Computed values

Compound & Symmetry & Theory & Remark & ΔE_f [eV/atom] \\
\hline
Ag2SrTe2 & #15 & optPBE-vdW & doubtful: it includes the strain energy of another functional's geometry & -0.69 \\
Al2MnTi & #123 & DFT (PBEsol) & - & -0.32 \\
AlNb5PtW & #25 & DFT (PBEsol) & - & -0.27 \\
NbMo2 & I4/mmm & hybrid DFT (HSE06) & doubtful: it includes the strain energy of another functional's geometry & -0.13 \\